Calculations on In<sub>2</sub>B<sub>2</sub>N<sub>3</sub>As (R3m) (under 1 GPa) with LDA yield a density of states within about 0.2 eV of the Fermi energy of 0.187 states/eV per atom. With rev-vdW-DF2, we obtain for ReNbTe<sub>4</sub> (P-6m2) (under 4 GPa) a density of states within about 0.2 eV of the Fermi energy of 0.816 states/eV per atom. Calculations on Ta<sub>2</sub>MoVC<sub>4</sub> (R-3m) with revPBE yield a density of states within about 0.2 eV of the Fermi energy of 0.367 states/eV per atom. With PW91, we obtain for Nb<sub>2</sub>VN<sub>3</sub> (P-3m1) (under 1.5 GPa) a density of states within about 0.2 eV of the Fermi energy of 0.604 states/eV per atom.